{"compound": "HfO2 in the polar orthorhombic phase (space group Pca2_1, No. 29) with uncompensated V_O on 3.12% of O sites", "system": "(111) film, biaxial strain of 0%, Hf32O62 cell, uniform switching where the spacer layers take over the polar role and vice versa", "method": "DFT (r2SCAN)", "remark": "not checked against measurements", "energy difference between the reversed and initial states at fixed dopant positions [meV per formula unit]": 14.8, "ferroelectric polarization Ps along c, half of the total reversal 2P_s [μC/cm²]": 52.6}